Cu3PS2Se2 (C2, #5), [100], [010] shear strain component = +2.25% | PBEsol | frequency of the lowest Γ-point optical mode (negative values denote imaginary frequencies) 59.96 cm⁻¹
Ga2CS (R3m), +2% uniaxial strain along [0001], other dimensions held | PBEsol | frequency of the lowest Γ-point optical mode (negative values denote imaginary frequencies) 99.44 cm⁻¹
vacancy-ordered double perovskite PdCs2I6, ε = +2% along [110], all other strain components zero | PBEsol | frequency of the lowest Γ-point optical mode (negative values denote imaginary frequencies) 26.95 cm⁻¹
SnZnN2 (R-3m, #166), using the ZnGeN2 cell parameters | PBE | frequency of the lowest Γ-point optical mode (negative values denote imaginary frequencies) 140.7 cm⁻¹
ScInCu2O4 (P2/m, #10) | PBEsol | frequency of the lowest Γ-point optical mode (negative values denote imaginary frequencies) 39.60 cm⁻¹ | average ε∞ 5.727 | directionally averaged long-wavelength refractive index 2.393
O3-CoNaO2, [0001] axis strained uniaxially by -3% | PBEsol | frequency of the lowest Γ-point optical mode (negative values denote imaginary frequencies) 216.9 cm⁻¹
SnPdCe (F-43m, #216) | MACE-MPA-0 (machine-learned potential) | frequency of the lowest Γ-point optical mode (negative values denote imaginary frequencies) 93.01 cm⁻¹
ordered GaTe0.5Se0.5 (P-6m2, #187), pressurized to 4 GPa | PBE+D3(BJ) | frequency of the lowest Γ-point optical mode (negative values denote imaginary frequencies) 36.09 cm⁻¹